Simulation summary

magnesium selenide (MgSe) in R3m, No. 160, -1.6% uniaxial strain along [1-100]; r2SCAN; energy relative to the unstrained cell: 1.082 meV/atom; uniaxial stress, positive in tension: -0.773 GPa
In<sub>2</sub>PbSn in I-4m2, No. 119, +1% uniaxial strain along [010]; PET-OMAD-S (machine-learned potential) (remark: doubtful: it relaxed to a cell whose proportions differ from the given one's by over 8%); energy relative to the unstrained cell: 0.165 meV/atom; uniaxial stress, positive in tension: 0.187 GPa
Ca<sub>3</sub>O<sub>4</sub>Zn in Cmmm, No. 65, -2.4% uniaxial strain along [001], other dimensions held; r2SCAN; energy relative to the unstrained cell: 5.352 meV/atom; uniaxial stress, positive in tension: -5.795 GPa
orthorhombic tungsten(VI) oxide in Pbcn, No. 60, +0.5% uniaxial strain along [100]; r2SCAN; energy relative to the unstrained cell: 0.267 meV/atom; uniaxial stress, positive in tension: 0.467 GPa